Computed values

Calculations on the elementary step CH2NH* + * → CH2N* + H* on Rh(111) with RPBE//rev-vdW-DF2 yield an activation barrier from the adsorbed reactant of 1.08 eV and an energy of the transition state relative to the gas-phase reactant of 0.27 eV.
Calculations on the reaction Mo(N(CH3)2)4* + O* → Mo(CH3NCH2)(N(CH3)2)3* + OH* on Mo(110) precovered with 4.6 O per nm² (1.75 nm² cell) with harmonic transition-state theory on optB88-vdW//rev-vdW-DF2 (remark: the same calculation in rev-vdW-DF2 missed its lab check on clean surfaces' barriers; may be too fast, as any rise to the separated fragments isn't counted) yield a log10 of the forward rate constant in s⁻¹ (200 °C, per site at unit coverages) of -0.3, a log10 of the forward rate constant in s⁻¹ (300 °C, per site at unit coverages) of 1.9 and a log10 of the forward rate constant in s⁻¹ (400 °C, per site at unit coverages) of 3.5.
With HISS + transition-state theory with r2SCAN prefactors, we obtain for oxygen vacancy (V_O) in low-density amorphous InGaZnO4 (ρ = 5.24 g/cm³) (168-atom sample no. 3) (remark: a learned potential made the glass; not checked against measurements; corrected for the glass's own relaxation) an activation energy of the defect's diffusivity (charge +2, 100 to 400 °C) of 1.98 eV and a log10 of the diffusivity's Arrhenius prefactor in cm²/s (charge +2, 100 to 400 °C) of 1.1.
Calculations on Sc-doped polar orthorhombic Hf0.5Zr0.5O2 (Pca2₁) with Sc on 6.25% of cation sites and charge-compensating vacancies on 1.56% of O sites ((111) film at +3% biaxial strain, one quasi-random Hf15Zr15Sc2O63 cell, uniform polarization reversal with the polar and spacer layers swapping roles) with HSE06 on r2SCAN+rVV10 geometries (remark: not checked against measurements; the band's highest image may be no saddle; may be too low, as this method's own top may lie elsewhere) yield a switching barrier of 15.2 meV per formula unit.
Calculations on a surface In atom (bonded to 5 O; 1.5 Å below the surface's top heavy atom; one of 6 alike) of fluorinated (111) face of bixbyite-structured In2O3 carrying 3.4 bridging fluorine atoms per square nanometer with r2SCAN ΔSCF on r2SCAN+rVV10 geometries (remark: its lab check passed, but had no case like this) yield a core-level In 3d5/2 binding-energy shift (relative to the substrate's own line) of 0.48 eV, an initial-state part of the In 3d5/2 shift (relative to the substrate's own line) of 0.36 eV and a final-state (screening) part of the In 3d5/2 shift (relative to the substrate's own line) of 0.12 eV.
With r2SCAN+rVV10, we obtain for a free-standing (111) slab of monoclinic (P21/c) Hf0.5Zr0.5O2 with 8 cation layers (Hf and Zr in alternate planes, with 4 H2O taken up on each face per 49 Å² cell) (remark: not checked against measurements) an energy relative to the bulk monoclinic (P21/c) phase and free H2O at 0 K of -30.7 meV per cation.
Calculations on a-InGaZnO (In:Ga:Zn = 1:2:1) with one O atom replaced by N (at an O site originally bonded to Ga at 1.82 Å, Ga at 1.90 Å, In at 2.20 Å) with DD-PBE0 (remark: a learned potential made the glass; not checked against measurements, and a related check on crystals missed; one site in one model) yield a reaction energy of filling the O vacancy (negative if favourable) (from ½N2, charge 0 when empty and -1 when filled, Fermi level at the conduction band minimum) of -0.38 eV and a reaction energy of filling the O vacancy (negative if favourable) (from ½N2, charge +2 when empty and -1 when filled, Fermi level at the conduction band minimum) of -1.28 eV.
Calculations on a C atom (bonded to H and 2 C) of intact adsorbed acetylacetone (enol) on bare InP (110) substrate (coverage 0.68 per nm²) with r2SCAN+rVV10 yield a bond length C-H of 1.08 Å, a shortest bond length C-C of 1.38 Å, a longest bond length C-C of 1.41 Å and a height above the adsorbate-free surface's top heavy atom of 3.0 Å.
With r2SCAN+rVV10//rev-vdW-DF2, we obtain for cleavage of CHCHCHCHC* into CHCHCH* and CHC* on PtSi(011) terminated by Si (axis convention b < a < c) (remark: the same calculation in rev-vdW-DF2 missed its lab check; the surface itself rearranges) an activation barrier from the adsorbed reactant of 1.71 eV.
Calculations on the gas-phase reaction Ge(OtBu)2 → Ge(OtBu) + OtBu with a collision-limit estimate on PBE0-D3(BJ) (remark: not checked against measurements) yield a log10 of an upper bound on the high-pressure rate constant in s⁻¹ (200 °C) of -20.7, a log10 of an upper bound on the high-pressure rate constant in s⁻¹ (300 °C) of -13.6 and a log10 of an upper bound on the high-pressure rate constant in s⁻¹ (400 °C) of -8.6.
Calculations on the TiClF3···Al(CH3)2F product complex formed by gas-phase ligand exchange between TiF4 and Al(CH3)2Cl (singlet) with ωB97X-D3(BJ) yield a Ti-F distance (bond that the reaction breaks) of 1.99 Å, a Ti-F Mayer bond order (bond that the reaction breaks) of 0.44, a Al-Cl distance (bond that the reaction breaks) of 4.10 Å, a Al-Cl Mayer bond order (bond that the reaction breaks) of 0.00, a Ti-Cl distance (bond that the reaction forms) of 2.16 Å and a Ti-Cl Mayer bond order (bond that the reaction forms) of 1.19.
Calculations on an F atom (bonded to Zr of the surface; accepting an H bond from O) of reacted HF (split into F (on Zr) and H (on O)) on ZrO2(-111) (monoclinic, hydroxylated, bridging OH at 4.5 nm⁻²) (coverage 0.75 per nm²) with PBEsol ΔSCF on r2SCAN+rVV10 geometries (remark: its lab check passed, but had no case like this; other products may be lower) yield a core-level F 1s binding energy (from the vacuum level of the adsorbate-free surface, calibrated to one measured line) of 688.88 eV.
With RPBE on r2SCAN+rVV10 geometries, we obtain for one Sb atom on free-standing graphene with a four-atom vacancy (one C plus its three nearest neighbours removed) whose 6 rim atoms each carry one H (remark: not checked against measurements) a barrier to pass through the sheet from where it lands of 0.89 eV and a barrier to pass through the sheet from its deepest site of 1.42 eV.
With PBE0-D3(BJ), we obtain for gaseous MoCl5(OMe) a dipole moment of 3.79 D, a HOMO energy of -8.68 eV, a calculated HOMO-LUMO gap of 3.28 eV, a zero-point energy of 128.8 kJ/mol, a standard entropy at 298 K of 462 J/(mol K) and a harmonic wavenumber of the strongest infrared band of 384 cm-1.
Calculations on the reaction Hf* + F* + SiH4(g) → HfH* + SiH3F(g) at the added Hf atom (originally bonded to 6 F) on HfF4(100) with an extra HfF4 formula unit (1.52 nm² cell) with r2SCAN+rVV10 (remark: not checked against measurements) yield a reaction energy of the ligand's uptake of 0.85 eV.
With PBE0-D3(BJ)/SMD//B3LYP-D4, we obtain for SiHF-Si bond cleavage on model Si(100) (edge of a Si10 cage, H caps, etchant: F⁻, solvent: water) (3 further explicit waters, etchant at 1 mol/L, associative path) (remark: this method missed its lab check; the change with temperature is unreliable; B3LYP-D4 and ωB97M-V disagree, so the saddle may be misplaced) a log10 of the Eyring rate per bond in s⁻¹ (80 °C, 1 mol/L of etchant) of 2.2.
Calculations on the reaction OH(surface) + 1/2 Cl2(g) → Cl(surface) + 1/2 O2(g) + 1/2 H2(g) on rearranged form of amorphous Al2O3 with OH, after replacing 0.9 OH per nm² by Cl (1.11 nm² cell) with rev-vdW-DF2//r2SCAN+rVV10 (remark: not checked against measurements; one patch of a glass that a learned potential made) yield a mean reaction energy (from zero up to this coverage) of 1.23 eV.
With GGA-PBEsol, we obtain for a Re atom occupying a Ti lattice site in B1 TiC (remark: not checked against measurements) a relaxation volume of -1.2 Å³, a slope of the formation energy with tensile biaxial strain in the (001) plane of 32 meV/% and a slope of the formation energy with tensile strain under uniaxial stress along [100] of 13 meV/%.
Calculations on an O atom (bonded to 1 In and 2 Ga; to 1 In, 2 Ga and 1 Zn without the defect; 2.38 Å from the defect) at an O vacancy (charge +2; the missing O was bonded to 1 Ga and 3 Zn; nearest metals Zn at 2.1 Å, Zn at 2.4 Å, Ga at 2.5 Å, Ga at 2.9 Å and Zn at 3.2 Å) in amorphous indium gallium zinc oxide with an atomic ratio of In:Ga:Zn = 1:3:6 with LAK on r2SCAN geometries (remark: such values missed their lab check; a learned potential made the glass; the structure isn't a minimum in HSE06; includes a lasting rearrangement of the glass) yield a quadrupole coupling C_Q of ¹⁷O of 4.37 MHz.
With scalar-relativistic PBE0, we obtain for an isolated pair of neutral Mg and V atoms (lowest electronic state found, relative to the separate atoms) (remark: not checked against measurements) an interaction energy (1 Å apart) of 64.90 eV, an interaction energy (1.1 Å apart) of 42.15 eV, an interaction energy (1.2 Å apart) of 27.85 eV, an interaction energy (1.3 Å apart) of 18.91 eV, an interaction energy (1.4 Å apart) of 13.13 eV and an interaction energy (1.5 Å apart) of 9.206 eV.
With PBEsol ΔSCF on r2SCAN+rVV10 geometries, we obtain for a Br atom (bonded to H, and to Ir of the surface) of intact adsorbed HBr on bare Ir(111) (coverage 0.98 per nm²) (remark: not checked against measurements; at best metastable, as a reacted form is lower) a core-level Br 3d5/2 binding-energy shift (relative to Br bonded to H in gaseous HBr, after adding the adsorbate-free surface's work function) of -1.34 eV.
With PBEsol on HSE06 geometries, we obtain for a Ge atom occupying a N lattice site in wurtzite AlN (P63mc) (charge +1, spin 1, about Cs symmetry, nucleus: Al with 3 N at 1.86 to 1.88 Å and 1 Ge at 2.28 Å, 2.28 Å from the atom with the most spin) (remark: the sign means little, as η is near 1) a quadrupole coupling eQVzz/h of ²⁷Al of -4.67 MHz.
With DD-PBE0 on HSE06 geometries, we obtain for Hf at an interstitial site in Si-I (charge 0, spin 1, about C3v symmetry, nucleus: Si with 4 Si at 2.34 to 2.46 Å and 1 Hf at 2.77 Å, 2.77 Å from the atom with the most spin, mean of 3 alike) (remark: the ground state is unsure; sensitive to the k-mesh) a net spin on the atom (in its Voronoi cell) of 0.115 electrons.
With r2SCAN+rVV10 on rescaled PBEsol geometries, we obtain for the step edge parallel to [-12-10] (vicinal tilt toward (0001)) between (10-11) terraces of Ru (P63/mmc) (unreconstructed, terrace ending in a close pair of planes, one layer high, from the vicinal (30-34) surface with terraces 15.6 Å wide, lowest-energy edge termination in PBEsol, whose least coordinated atom is Ru with 7 neighbours) (remark: such dipoles came out smaller than the few measured ones) a step dipole moment per period (positive if it lowers the work function) of 0.187 D.
Calculations on the gas-phase dissociative electron attachment e⁻ + BMe2(NMe2) → BMe2⁻ + NMe2 with r2SCAN-D4//ωB97X-D3(BJ) (remark: not checked against measurements) yield a thermochemical threshold energy at 0 K of 5.03 eV.
Calculations on the gas-phase protolysis MoF6 + CH3CH(CH3)OH → Mo(CH3CH(CH3)O)F5 + HF with CCSD(T)//ωB97X-D3(BJ) (remark: the same calculation in ωB97M-V missed its lab check on transition metals' reaction enthalpies) yield a reaction enthalpy at 298 K of -57.3 kJ/mol.
With r²SCAN, we obtain for a Zn atom (bonded to 4 O; 2.91 Å from the defect) at interstitial H (charge -1; as a hydroxyl; nearest metals Zn at 2.6 Å, In at 2.7 Å, In at 2.8 Å, Zn at 2.9 Å and Zn at 2.9 Å) in amorphous In-Zn-O with In:Zn = 1:3 (remark: not checked against measurements; a learned potential made the glass; it may ionize in a larger cell; metals trap two of the electrons, and in HSE06 such forms are almost never as stable as charge +1; without the cell's charged background, about 0.2 eV higher per unit of positive charge; with the core hole its sign may differ) an initial-state Zn 1s binding-energy shift (relative to its element's mean in the defect-free film) of -0.25 eV and an initial-state Zn 1s binding-energy shift (relative to the same atom without the defect) of -0.26 eV.
Calculations on Gd-doped polar orthorhombic Hf0.5Zr0.5O2 (Pca2₁) with Gd on 6.25% of cation sites and charge-compensating vacancies on 1.56% of O sites ((001) film at 0% biaxial strain, one quasi-random Hf15Zr15Gd2O63 cell, single domain, axis 1 the long one and 3 along the polarization as counted from fluorite) with LDA (remark: not checked against measurements) yield a piezoelectric constant e33 of -1.60 C/m², a piezoelectric constant e31 of -0.96 C/m², a piezoelectric constant e32 of -1.50 C/m², a piezoelectric constant e15 of -0.11 C/m² and a piezoelectric constant e24 of 0.72 C/m².
With binary-encounter-Bethe (BEB) theory on Hartree-Fock orbitals with an ωB97M-V threshold, we obtain for gaseous PCl2 (name: phosphorus dichloride) (remark: not checked against measurements) a total electron-impact ionization cross section at 10 eV of 0.156 Å², a total electron-impact ionization cross section at 12 eV of 0.410 Å², a total electron-impact ionization cross section at 15 eV of 1.40 Å², a total electron-impact ionization cross section at 20 eV of 3.73 Å², a total electron-impact ionization cross section at 30 eV of 6.79 Å² and a total electron-impact ionization cross section at 50 eV of 9.11 Å².
With DD-PBE0, we obtain for an interstitial O2 molecule in amorphous In-Zn oxide (In:Zn = 1:1) (at a site beside a void where it rests at charge 0 as a triplet O2 molecule, with O bonded to In at 2.60 Å, and O bonded to Zn at 2.29 Å, Zn at 2.40 Å) (remark: a learned potential made the glass; not checked against measurements, and a related check on crystals missed; one site in one model; includes a lasting rearrangement of the glass) an effective correlation energy U of 0.86 eV.
With r2SCAN+rVV10, we obtain for one Ca atom on defect-free freestanding single-layer 1T-HfS2 (where it lands, in a periodic sheet of 48 atoms) (remark: the spin state depends on the k-mesh) a highest filled level relative to the vacuum (on the atom's side) of -3.97 eV and a lowest empty level relative to the vacuum (on the atom's side) of -3.88 eV.
With r2SCAN with semicore states, we obtain for a Ga atom (bonded to 5 O at 1.84 to 2.10 Å) in amorphous In-Ga-O with In:Ga = 1:1 (defect-free, quenched sample 2) (remark: such values missed their lab check; a learned potential made the glass; the sign means little, as η is near 1) a quadrupole coupling C_Q of ⁷¹Ga of -17.2 MHz.